Compound & Case & Method & Remark & Result \\
\hline
Al$_{2}$O$_{3}$ (amorphous, 7.2 surface OH per nm²) & C atom (bonded to 3 H and O; C-O 1.44 Å) of intact adsorbed SiPh(OMe)3, surface coverage 0.45 nm⁻² & PBEsol ΔSCF on r2SCAN+rVV10 geometries & not checked against measurements; one small patch, and a learned potential made the glass; the surface is metastable, as it has a lower form & core-level C 1s binding-energy shift (relative to C bonded to 3 H and O in gaseous SiPh(OMe)3, 1.42 Å from its heavy neighbour) -0.25 eV \\
wurtzite GaN & In–Be complex ($\mathrm{In_{Ga}}$–$\mathrm{Be_{i}}$), q = +2 & r2SCAN meta-GGA & such values missed their lab check & initial-state N 1s binding-energy shift from the perfect crystal (one atom 0.3 Å from the defect's centre) 1.30 eV; initial-state N 1s binding-energy shift from the perfect crystal (mean over 2 atoms 3.0 Å from the defect's centre) 1.40 eV; initial-state N 1s binding-energy shift from the perfect crystal (one atom 3.2 Å from the defect's centre) 0.59 eV; initial-state N 1s binding-energy shift from the perfect crystal (mean over 2 atoms 3.3 Å from the defect's centre, the lower in value of 2 sorts there) 0.55 eV; initial-state N 1s binding-energy shift from the perfect crystal (one atom 3.3 Å from the defect's centre, the higher in value of 2 sorts there) 0.78 eV; initial-state N 1s binding-energy shift from the perfect crystal (one atom 4.6 Å from the defect's centre) 0.77 eV \\